[PET-OMat-S (machine-learned potential)] hexagonal antiperovskite SbBa3N in P63/mmc: volume per atom = 35 A^3/atom
[PET-MAD-S 1.6 (machine-learned potential)] B2 AuZn (remark: without LO-TO splitting): highest optical phonon frequency at Γ = 132 cm^-1
[PBE] Ni4AgZn5 in P4/mmm, No. 123, +0.75% uniaxial strain parallel to [110]: volume per atom = 13 A^3/atom
[r²SCAN] rock-salt VC, +1% (001) biaxial strain: lowest Γ-point phonon frequency excluding acoustic modes (imaginary reported as negative) = 500.5 cm^-1
[MACE-MPA-0 (machine-learned potential)] Ba2NbTiO6 in P4/mmm: volume per atom = 14 A^3/atom
[PBEsol] HfNBr, nanosheet: ionization energy = 6.2 eV
[PBE] TiNbCN in P4/mmm, No. 123: volume per atom = 11 A^3/atom
[PBEsol] Ba2ZrTiO6 in Fm-3m, +1.5% biaxial strain in the (001) plane: crystallographic density D_x = 6.133 g/cm3, average nearest-neighbor distance ⟨d_NN⟩ = 2.177 Å, minimum distance from Ti to its nearest neighbors = 1.955 Å, longest Ti bond length in the first coordination shell = 2.012 Å, out-of-plane strain normal to (001) = -0.864 %
[PBEsol] AlB2N2P in Cm, No. 8 (remark: doubtful): hole effective mass m_h* harmonically averaged over directions = 0.506 m_0
[PET-OMAD-S (machine-learned potential)] zinc-blende SiC, under biaxial strain of +3% in the (111) plane, other dimensions fixed: total energy per atom referenced to zero strain = 31.16 meV/atom, ⟨σ_∥⟩ (tension positive) = 15.08 GPa
[HSE06@PBE] Mo2SSe3, sheet: calculated lowest direct bandgap = 2.106 eV
[PBEsol] TlGaBi2 in P4/mmm, No. 123: ΔE_f = 0.1 eV atom⁻¹